{"formula": "bare Mo(110)", "case": "Cl atom (bonded to 3 Mo of the surface) of the adsorbed product of the step SiH2Cl2 → SiH2Cl* + Cl*, coverage 0.89 per nm²", "xc": "r2SCAN+rVV10", "remark": "the product may have lower forms", "distance from Cl to the nearest surface Mo atom [Å]": 2.51, "distance from Cl to the farthest surface Mo atom bonded to it [Å]": 2.57, "height above the topmost non-hydrogen atom of the adsorbate-free surface [Å]": 2.0}